DFT results

The reaction H(surface) + 1/2 Cl2(g) → Cl(surface) + 1/2 H2(g) on Si₀.₅Ge₀.₅(100)-(2×1), with one H on each dimer atom, after replacing 6.5 H per nm² by Cl (1.23 nm^2 surface supercell) was studied in HSE06//r2SCAN+rVV10 (remark: r2SCAN+rVV10 missed its lab check on metals; one random arrangement of the alloy), where its average reaction energy from zero to this coverage equals -1.48 eV.
Within HSE06 hybrid DFT, a vacant N site in wurtzite AlN (#186) (charge +2, spin 1/2, about C3v symmetry, nucleus: Al with 4 N at 1.88 to 1.89 Å, 3.14 Å from the atom with the most spin) is found to have a ²⁷Al nuclear quadrupole coupling constant (NQCC) of -0.76 MHz, a nuclear quadrupole coupling asymmetry η of 0.00, a spin-up minus spin-down electron count in the atom's Voronoi cell of 0.005 electrons, a spin-up minus spin-down s occupation in the atom's PAW sphere of 0.001 electrons and a p-orbital spin population in the atom's PAW sphere of -0.001 electrons.
B on Si's site next to interstitial H in diamond cubic Si (Fd-3m) (charge 0, atom: B with 1 H at 1.34 Å and 3 Si at 2.07 Å, part of the defect) was studied in HSE06 ΔSCF on r2SCAN geometries (remark: such values missed their lab check, which had only other elements; one k-point can split like atoms by about 0.3 eV), where its ΔEB(B 1s) relative to B_Si (q = -1) equals 1.05 eV.
Within LAK on r2SCAN geometries, a Ga atom (neighbours O at 1.84, 1.84, 1.85 and 1.91 Å; nearest metal Ga at 3.12 Å; 4.7 Å from the defect) at an O vacancy (charge +1; the missing O was bonded to 2 Ga and 1 Zn; nearest metals Ga at 1.6 Å, Zn at 2.6 Å, Ga at 2.7 Å, Ga at 3.1 Å and Zn at 3.2 Å) in amorphous Ga-Zn oxide (Ga:Zn = 1:1) (remark: not checked against measurements; a learned potential made the glass; the isotropic part lacks core polarization; this form is never the stable one in HSE06) is found to have a ⁶⁹Ga isotropic HFC constant of 24.5 MHz, a principal ⁶⁹Ga hyperfine coupling constant of smallest magnitude of 22.8 MHz, an intermediate-magnitude principal component of the gallium-69 hyperfine interaction of 23.5 MHz and a gallium-69 principal hyperfine parameter A of largest magnitude of 27.1 MHz.